Calculated properties

Q: What does r²SCAN+SOC give for Ca_Sn in Ta3Sn [No. 223] (site fraction 1/8)?
A: The density of states N(E) averaged over approximately EF ± 0.4 eV is 0.903 states/eV per atom.

Task: estimate the r²SCAN+SOC result for Si_C (site 2 of 2) in Nb4WC2N3 [No. 156] (25% Si substitution).
Answer: density of states N(E) averaged over approximately EF ± 0.4 eV 0.319 states/eV per atom

Task: estimate the LDA result for ZrSe [No. 129].
Answer: density of states N(E) averaged over approximately EF ± 0.4 eV 0.634 states/eV per atom

Task: estimate the OFR2 result for Pt_Pd in La2PdAs2 [No. 194] (site fraction 1/6).
Answer: density of states N(E) averaged over approximately EF ± 0.4 eV 0.236 states/eV per atom

Q: What does HSE06 give for perovskite LaNiO3 [No. 167]?
A: The density of states N(E) averaged over approximately EF ± 0.4 eV is 0.087 states/eV per atom, the spin polarization near EF is 100 % and the maximum local spin moment is 1.203 μB.

Q: What does rMS-RPBEl give for Se_Te in LaYBiTe [No. 160] (site fraction 1/7)?
A: The density of states N(E) averaged over approximately EF ± 0.4 eV is 0.454 states/eV per atom.

Q: What does HSE06 give for V_S^0 (site 2 of 3) in NbW2S3Te3 [No. 8] (27-atom host supercell)?
A: The density of states N(E) averaged over approximately EF ± 0.4 eV is 0.273 states/eV per atom.

Q: What does r2SCAN give for Sb substituting for As in MgPt5As [P4/mmm] (1 in 4)?
A: The density of states N(E) averaged over approximately EF ± 0.4 eV is 0.420 states/eV per atom.